DFT results

tetragonal indium monotelluride (I4/mcm), -0.8% equibiaxial strain in (100) by PBEsol -> energy relative to the unstrained cell 0.757 meV/atom, mean in-plane stress, positive in tension -0.493 GPa
Ta<sub>2</sub>Pd<sub>4</sub>Hg<sub>3</sub> (C2/m) by PBEsol -> volume 16.7 Å³ per atom